{"formula": "yttrium nickel gallium sulfide YNiGaS4", "sg": "Pnma", "xc": "r²SCAN+rVV10", "magnetization M [Bohr magnetons per atom]": 0.00}
{"formula": "SrZnSn5", "sg": "P1", "xc": "r²SCAN", "magnetization M [Bohr magnetons per atom]": 0.00}
{"formula": "Pb2ZrO5", "sg": "P21", "xc": "r²SCAN+rVV10", "magnetization M [Bohr magnetons per atom]": 0.00}
{"formula": "platinum oxide Pt2O3", "sg": "Ama2", "xc": "r²SCAN", "remark": "the magnetic order is undecided", "magnetization M [Bohr magnetons per atom]": 0.22}
{"formula": "Cu3Nb2N3S", "sg": "Amm2", "xc": "r²SCAN+rVV10", "magnetization M [Bohr magnetons per atom]": 0.00}
{"formula": "dehydrated dioptase (CuSiO3)", "xc": "r²SCAN+U", "magnetization M [Bohr magnetons per atom]": 0.00}
{"formula": "titanium molybdenum silicide TiMoSi2", "sg": "P21/m", "xc": "r²SCAN", "remark": "the magnetic order is undecided", "magnetization M [Bohr magnetons per atom]": 0.00}
{"formula": "titanium telluride Ti3Te7", "sg": "P21/m", "xc": "r²SCAN+rVV10", "magnetization M [Bohr magnetons per atom]": 0.00}